| crystal | space group | case | method | remark | result |
|---|---|---|---|---|---|
| KTlRuO4 | #2 | - | r2SCAN+rVV10 | - | sizes of spin moments (with spin-orbit coupling, Ru) 0.77 μB |
| Al5As3S3 | #25 | Mn(Al), 2h site at (0.5, 0.18, 0.5), under the most favorable growth conditions for the defect | r2SCAN with HSE06 band edges | - | formation energy with Fermi level at valence band top (charge +1) 1.21 eV; formation energy with Fermi level at valence band top (charge 0) 1.24 eV |
| pyrite-type PtBi2 | #205 | - | r2SCAN+rVV10 | - | field gradient Vzz (Pt) -3.07 ×10²¹ V/m²; field gradient's asymmetry (Pt) 0.00 |
| tetragonal ZnGeP2(101) on a tetragonal CuGaSe2(101) substrate, coincidence cell 2 | - | - | DFT-HSE06 | this method missed its lab check | valence offset (film less substrate) -0.02 eV; conduction offset (film less substrate) 0.48 eV |